Computed values

Within r2SCAN, a Zn atom (bonded to 4 O; 3.14 Å from the defect) at an O vacancy holding two H (charge 0; as two H on metals; the missing O was bonded to 2 In, 1 Ga and 1 Zn; nearest metals Zn at 2.1 Å, Ga at 2.1 Å, In at 2.2 Å, In at 2.3 Å and In at 3.4 Å) in In-Ga-Zn oxide (amorphous, 5:1:3 metal atomic ratio) (remark: such values missed their lab check; a learned potential made the glass; the sign means little, as η is near 1) is found to have a quadrupole coupling C_Q of ⁶⁷Zn of -29.2 MHz and a field-gradient asymmetry η of 0.93.